Compound	Symmetry	Case	Functional	Remark	Result
Li8N2Se	I41md	Se on N's site	HSE06	-	(+/0) charge transition level above the VBM 2.99 eV; (+/0) charge transition level below the CBM 0.01 eV
CaMo0.5Fe0.5O3	Pnma	randomly substituted solid solution	r2SCAN+U	-	mean absolute spin magnetic moment within Fe atomic spheres 3.87 μB; mean absolute spin magnetic moment within Mo atomic spheres 0.47 μB
Cs2GeCl6	Fm-3m	H in an interstitial position	r2SCAN+rVV10 with HSE06 band edges	-	spectral width of the emission at T = 300 K (h⁺ capture, initial q = 0) 0.61 eV
SrIn2P2	P63/mmc	Se on P's site, in the growth that favours it most	r2SCAN+rVV10 with HSE06 band edges	further charges may be stable	defect formation energy at mid-gap 1.27 eV
TlTi5Se8	C2/m	(100) surface, terminated by Se over Ti	r2SCAN	-	tensile surface stress τ averaged over in-plane directions 0.7 N/m
Mg6Pd	Cmcm	(110) surface, terminated by Mg over 2 Mg	r2SCAN	-	tensile surface stress τ averaged over in-plane directions 0.4 N/m
NiMn0.5Cu0.5F6	R-3	randomly substituted solid solution	r2SCAN+U	-	ΔE_f -2.09 eV/atom
zincblende ZnTe	-	Zn vacancy defect neighboring H in an interstitial position	HSE06	-	magnetic moment (q = 0) 1 μB; magnetic moment (q = -1) 0 μB
antiperovskite Fe3PtN	-	(111) surface, terminated by half a layer of N over Fe3Pt	r2SCAN	-	surface formation energy 1.99 J m⁻²
LaPt2In	P6_3/mmc	(10-13) surface, terminated by LaPt2 over In	r2SCAN	-	work function 3.38 eV
Cu2ZnSiTe2Se2	C2	(100) surface, terminated by half a layer of Cu over Te	r2SCAN	-	tensile surface stress τ averaged over in-plane directions 0.0 N/m
Ti5Si4	P4_12_12	(110) surface, terminated by half a layer of Ti over 2 Si	r2SCAN	-	work function 3.62 eV
Mg5AgIn4	P4/mmm	(100) surface, terminated by In (out of AgIn4) over 2 Mg (out of 5 Mg), AgIn3 (out of AgIn4) and 5 Mg and, on the other side, terminated by In (out of AgIn4) over 3 Mg (out of 5 Mg), AgIn3 (out of AgIn4) and 5 Mg	r2SCAN	-	surface energy averaged over both terminations 0.70 J m⁻²; tensile surface stress averaged over both faces and all in-plane directions 1.2 N/m
CuAuSeS3	P21/m	(10-2) surface, ending in half a plane of Se2S4 over S	r2SCAN	-	surface formation energy 0.25 J m⁻²
BaTiF6	R-3m	Y on Ba's site	r2SCAN with HSE06 band edges	further charges may be stable	(+/0) charge transition level above the VBM 4.50 eV; (+/0) charge transition level below the CBM 2.21 eV
c-Si	-	C in an interstitial position, in the growth that favours it most	r2SCAN with HSE06 band edges	-	defect formation energy at the valence band maximum (q = +2) 4.32 eV; defect formation energy at the valence band maximum (q = +1) 3.74 eV; defect formation energy at the valence band maximum (q = 0) 4.17 eV; defect formation energy at the valence band maximum (q = -1) 5.21 eV; defect formation energy at the valence band maximum (q = -2) 6.81 eV